{"compound": "BaMo(BO₃)₂", "space_group": "No. 2", "method": "r2SCAN+U", "mean on site force constant (Ba) [N/m]": 81, "mean on site force constant (Mo) [N/m]": 474, "mean on site force constant (B) [N/m]": 606, "mean on site force constant (O) [N/m]": 322}
{"compound": "LiNiPO4", "space_group": "Cmcm", "method": "r2SCAN+U", "mean on site force constant (Li) [N/m]": 66, "mean on site force constant (Ni) [N/m]": 189, "mean on site force constant (P) [N/m]": 1012, "mean on site force constant (O) [N/m]": 343}
{"compound": "Ca₅Ge₂P₆", "space_group": "No. 55", "method": "DFT (r2SCAN)", "mean on site force constant (Ca) [N/m]": 78, "mean on site force constant (Ge) [N/m]": 162, "mean on site force constant (P) [N/m]": 113}
{"compound": "LaNiSn", "space_group": "Pnma", "method": "DFT (r2SCAN)", "mean on site force constant (La) [N/m]": 94, "mean on site force constant (Ni) [N/m]": 56, "mean on site force constant (Sn) [N/m]": 119}
{"compound": "Mn₂AlCr₃S₈", "space_group": "No. 166", "method": "DFT (r2SCAN)", "mean on site force constant (Mn) [N/m]": 119, "mean on site force constant (Al) [N/m]": 137, "mean on site force constant (Cr) [N/m]": 194, "mean on site force constant (S) [N/m]": 149}
{"compound": "RbPdF₃", "space_group": "No. 221", "method": "DFT (r2SCAN)", "mean on site force constant (Rb) [N/m]": 32, "mean on site force constant (Pd) [N/m]": 254, "mean on site force constant (F) [N/m]": 79}
{"compound": "BaSc₂Si₃O₁₀", "space_group": "No. 11", "method": "DFT (r2SCAN)", "mean on site force constant (Ba) [N/m]": 103, "mean on site force constant (Sc) [N/m]": 251, "mean on site force constant (Si) [N/m]": 738, "mean on site force constant (O) [N/m]": 309}
{"compound": "KFe(SO4)2", "space_group": "C2/m", "method": "r2SCAN+U", "mean on site force constant (K) [N/m]": 31, "mean on site force constant (Fe) [N/m]": 254, "mean on site force constant (S) [N/m]": 1216, "mean on site force constant (O) [N/m]": 367}
{"compound": "MoNiP2", "space_group": "P63/mmc", "method": "DFT (r2SCAN)", "mean on site force constant (Mo) [N/m]": 297, "mean on site force constant (Ni) [N/m]": 143, "mean on site force constant (P) [N/m]": 214}
{"compound": "Cs₂NaAsO₄", "space_group": "No. 11", "method": "DFT (r2SCAN)", "mean on site force constant (Cs) [N/m]": 39, "mean on site force constant (Na) [N/m]": 56, "mean on site force constant (As) [N/m]": 778, "mean on site force constant (O) [N/m]": 218}
{"compound": "NaCrSi2O6", "space_group": "C2/c", "method": "r2SCAN+U", "mean on site force constant (Na) [N/m]": 64, "mean on site force constant (Cr) [N/m]": 375, "mean on site force constant (Si) [N/m]": 732, "mean on site force constant (O) [N/m]": 342}
{"compound": "NdBi₂O₄Br", "space_group": "No. 123", "method": "DFT (r2SCAN)", "mean on site force constant (Nd) [N/m]": 201, "mean on site force constant (Bi) [N/m]": 198, "mean on site force constant (O) [N/m]": 145, "mean on site force constant (Br) [N/m]": 32}
{"compound": "AlOF", "space_group": "Pnma", "method": "DFT (r2SCAN)", "mean on site force constant (Al) [N/m]": 398, "mean on site force constant (O) [N/m]": 336, "mean on site force constant (F) [N/m]": 160}
{"compound": "HfRh3", "space_group": "Pm-3m", "method": "DFT (r2SCAN)", "mean on site force constant (Hf) [N/m]": 160, "mean on site force constant (Rh) [N/m]": 171}
{"compound": "RbVCl₃", "space_group": "No. 194", "method": "r2SCAN+U+rVV10", "mean on site force constant (Rb) [N/m]": 19, "mean on site force constant (V) [N/m]": 165, "mean on site force constant (Cl) [N/m]": 74}
{"compound": "K3Ag3As2", "space_group": "R-3m", "method": "r2SCAN+rVV10", "mean on site force constant (K) [N/m]": 28, "mean on site force constant (Ag) [N/m]": 82, "mean on site force constant (As) [N/m]": 104}
{"compound": "CsAuS3", "space_group": "C2/c", "method": "r2SCAN+rVV10", "mean on site force constant (Cs) [N/m]": 26, "mean on site force constant (Au) [N/m]": 143, "mean on site force constant (S) [N/m]": 142}
{"compound": "AgNiGaF6", "space_group": "P-31c", "method": "r2SCAN+U", "mean on site force constant (Ag) [N/m]": 52, "mean on site force constant (Ni) [N/m]": 241, "mean on site force constant (Ga) [N/m]": 365, "mean on site force constant (F) [N/m]": 130}
{"compound": "ZnTi₂O₂(PO₄)₂", "space_group": "No. 43", "method": "DFT (r2SCAN)", "mean on site force constant (Zn) [N/m]": 135, "mean on site force constant (Ti) [N/m]": 458, "mean on site force constant (P) [N/m]": 979, "mean on site force constant (O) [N/m]": 326}
{"compound": "Cu₂(AsO₄)Cl", "space_group": "No. 11", "method": "DFT (r2SCAN)", "mean on site force constant (Cu) [N/m]": 167, "mean on site force constant (As) [N/m]": 721, "mean on site force constant (O) [N/m]": 260, "mean on site force constant (Cl) [N/m]": 80}
{"compound": "MgBe₂As₂", "space_group": "No. 164", "method": "DFT (r2SCAN)", "mean on site force constant (Mg) [N/m]": 58, "mean on site force constant (Be) [N/m]": 93, "mean on site force constant (As) [N/m]": 152}
{"compound": "CaLaGa₃S₇", "space_group": "No. 4", "method": "DFT (r2SCAN)", "mean on site force constant (Ca) [N/m]": 53, "mean on site force constant (La) [N/m]": 97, "mean on site force constant (Ga) [N/m]": 201, "mean on site force constant (S) [N/m]": 135}
{"compound": "Ba₂Se₃", "space_group": "No. 12", "method": "r2SCAN+rVV10", "mean on site force constant (Ba) [N/m]": 65, "mean on site force constant (Se) [N/m]": 64}
{"compound": "SrZnOSe", "space_group": "P63mc", "method": "DFT (r2SCAN)", "mean on site force constant (Sr) [N/m]": 110, "mean on site force constant (Zn) [N/m]": 126, "mean on site force constant (O) [N/m]": 152, "mean on site force constant (Se) [N/m]": 106}
{"compound": "parawollastonite (CaSiO3)", "space_group": "P21/c", "method": "DFT (r2SCAN)", "mean on site force constant (Ca) [N/m]": 142, "mean on site force constant (Si) [N/m]": 752, "mean on site force constant (O) [N/m]": 315}
{"compound": "cubic Mg₂Si", "method": "DFT (r2SCAN)", "mean on site force constant (Mg) [N/m]": 74, "mean on site force constant (Si) [N/m]": 116}
{"compound": "AgAl₃As₂Te₂", "space_group": "No. 115", "method": "r2SCAN+rVV10", "mean on site force constant (Ag) [N/m]": 58, "mean on site force constant (Al) [N/m]": 149, "mean on site force constant (As) [N/m]": 164, "mean on site force constant (Te) [N/m]": 127}
{"compound": "Au(AsF₆)₂", "space_group": "No. 2", "method": "r2SCAN+rVV10", "mean on site force constant (Au) [N/m]": 212, "mean on site force constant (As) [N/m]": 806, "mean on site force constant (F) [N/m]": 191}
{"compound": "ordered SrSe₀.₂₅S₀.₇₅", "space_group": "No. 12", "method": "r2SCAN+rVV10", "mean on site force constant (Sr) [N/m]": 85, "mean on site force constant (Se) [N/m]": 86, "mean on site force constant (S) [N/m]": 78}
{"compound": "BaLaCuO₄", "space_group": "No. 107", "method": "DFT (r2SCAN)", "mean on site force constant (Ba) [N/m]": 139, "mean on site force constant (La) [N/m]": 164, "mean on site force constant (Cu) [N/m]": 269, "mean on site force constant (O) [N/m]": 121}
{"compound": "InSbS₄", "space_group": "No. 74", "method": "DFT (r2SCAN)", "mean on site force constant (In) [N/m]": 125, "mean on site force constant (Sb) [N/m]": 210, "mean on site force constant (S) [N/m]": 117}
{"compound": "BaCuScTe2Se", "space_group": "Cmcm", "method": "r2SCAN+rVV10", "mean on site force constant (Ba) [N/m]": 64, "mean on site force constant (Cu) [N/m]": 54, "mean on site force constant (Sc) [N/m]": 84, "mean on site force constant (Te) [N/m]": 95, "mean on site force constant (Se) [N/m]": 100}